{"formula": "C diffusion along the coincidence interface of Rh(111) with TiN(001)", "case": "commensurate 16:11 interface supercell, rotated 4.3°, TiN strained 2.4%/-0.8%", "xc": "r²SCAN", "remark": "this method missed its lab check; an idealized interface", "carbon interstitial migration energy in the [-101] direction [eV]": 1.31, "carbon interstitial migration energy in the [1-21] direction [eV]": 1.31}
{"formula": "C diffusion along the Σ7 (321)[-111] symmetric tilt grain boundary in bcc Mo", "xc": "r²SCAN", "remark": "this method missed its lab check", "carbon interstitial migration energy in the [-111] direction [eV]": 0.55, "carbon interstitial migration energy in the [1-45] direction [eV]": 2.73}